{"compound": "HgZnIn4O8 (mercury zinc indium oxide)", "space_group": "F-43m, cubic", "method": "PBE", "calculated band gap [eV]": 0.52}
{"compound": "MnCo7", "space_group": "Cmm2", "method": "PET-OMat-S (machine-learned potential)", "cell volume per atom [Å³ per atom]": 10.9}
{"compound": "NaSbBr2Cl2", "space_group": "Pm, monoclinic", "method": "PBE+D3(BJ)", "calculated minimum direct band gap [eV]": 2.171}
{"compound": "CrMoN2 (chromium molybdenum nitride)", "space_group": "P-3m1, trigonal", "system": "-1.5% (0001) biaxial strain", "method": "PET-MAD-S 1.6 (machine-learned potential)", "cell volume per atom [Å³ per atom]": 8.8}
{"compound": "Mn2FeTe3 (manganese iron telluride)", "space_group": "R-3c, rhombohedral", "system": "+1.5% (0001) biaxial strain", "method": "PBEsol", "max. atomic spin moment m_s [μB]": 3.135, "average in-plane normal stress (+ tensile, − compressive) [GPa]": 1.548}
{"compound": "GeSi4C5", "space_group": "R3m, rhombohedral", "method": "GFN1-xTB (tight binding)", "remark": "doubtful: it relaxed to a cell whose proportions differ from the given one's by over 8%", "near-Fermi-level density of states (DOS, window half-width ≈ 0.2 eV) [states/eV per atom]": 0.264}
{"compound": "CsCl-type LaZn", "space_group": "Pm-3m", "system": "-3% biaxial strain in the (111) plane, other dimensions held", "method": "LDA", "near-Fermi-level density of states (DOS, window half-width ≈ 0.2 eV) [states/eV per atom]": 0.901, "mean Fermi velocity ⟨v_F⟩ [10⁵ m/s]": 5.062, "energy relative to the unstrained structure [meV atom⁻¹]": 20.24, "average in-plane normal stress (+ tensile, − compressive) [GPa]": -4.749}
{"compound": "1T-HfSe2", "space_group": "P-3m1", "system": "-1.5% biaxial strain in the (0001) plane", "method": "PBE+D3(BJ)", "lattice parameter along the a axis [Å]": 3.660, "unit cell dimension c [Å]": 6.100, "calculated density [g/cm3]": 7.894, "mean nearest-neighbour (NN) spacing [Å]": 2.658, "minimum distance from Hf to its nearest neighbors [Å]": 2.658, "largest Hf–ligand distance in the first coordination shell [Å]": 2.658, "measured": "unstrained HfSe2 (P-3m1): density 7.46 g/cm³; unstrained HfSe2 (hexagonal, P-3m1): a = 3.75 Å"}
{"compound": "SnSi3C2Ge2", "space_group": "Pm, monoclinic", "system": "+1.6% (010) biaxial strain", "method": "SevenNet-0 (machine-learned potential)", "cell volume per atom [Å³ per atom]": 16.8}
{"compound": "zinc-blende SnC", "space_group": "F-43m, cubic", "method": "RPBE", "remark": "doubtful: the pseudopotential, basis or grid may have caused an error", "calculated band gap [eV]": 1.29}
{"compound": "BN", "space_group": "P63/mmc, hexagonal", "system": "-1% (0001) biaxial strain", "method": "rVV10", "conduction-band effective mass [m_0]": 0.55}
{"compound": "LuInGa2O6 (lutetium indium gallium oxide)", "space_group": "P-3m1, trigonal", "system": "in the ScInGa2O6 lattice", "method": "HSE06", "calculated minimum direct band gap [eV]": 4.132}
{"compound": "wolframite WNiO4", "system": "-0.75% (001) biaxial strain", "method": "PET-OMat-S (machine-learned potential)", "energy relative to the unstrained structure [meV atom⁻¹]": 1.054, "average in-plane normal stress (+ tensile, − compressive) [GPa]": -2.047}
{"compound": "Pd4Al3Ge (palladium aluminum germanide)", "space_group": "R3, rhombohedral", "method": "r²SCAN", "lattice parameter along the a axis [Å]": 6.924, "unit cell dimension c [Å]": 8.429, "calculated density [g/cm3]": 8.247, "mean nearest-neighbour (NN) spacing [Å]": 2.561}
{"compound": "FeNbSe4 (iron niobium selenide)", "space_group": "P-6m2, hexagonal", "system": "uniaxial strain ε = +1.5% along [11-20]", "method": "rev-vdW-DF2", "near-Fermi-level density of states (DOS, window half-width ≈ 0.2 eV) [states/eV per atom]": 0.733, "electron spin polarization in an energy window around E_F [%]": -15.92, "max. atomic spin moment m_s [μB]": 1.597, "energy relative to the unstrained structure [meV atom⁻¹]": 1.551, "σ (uniaxial, tension positive) [GPa]": 1.656}
{"compound": "W-Mo compound WMo", "space_group": "Cmmm, orthorhombic", "system": "-2.4% (001) biaxial strain", "method": "MACE-MPA-0 (machine-learned potential)", "wavenumber of the lowest-lying optical phonon at the Brillouin zone centre (negative if imaginary) [1/cm]": 157.3}